NO2 adsorbed on α-cristobalite SiO2(101) with 4.9 single silanols per nm², coverage 0.61 per nm², intact by r²SCAN+rVV10 => Bader net charge on the adsorbed molecule or its fragments 0.00 e, ΔE_vac on adsorption -0.07 eV, absolute Hirshfeld spin moment of the adsorbate 0.98 μB
gas-phase reaction GeCl2(SMe2) → GeCl2 + Me2S by a collision-limit estimate on r²SCAN-D4//PBE0-D3(BJ) (remark: not checked against measurements) => upper-limit estimate of log10(k∞ / s⁻¹) at T = 200 °C 8.4, upper-limit estimate of log10(k∞ / s⁻¹) at T = 300 °C 10.0, upper-limit estimate of log10(k∞ / s⁻¹) at T = 400 °C 11.2